At the DFT (r2SCAN) level, spinel MnCr2O4 shows a r2SCAN mean-field band gap underlying one-shot GW of 2.17 eV.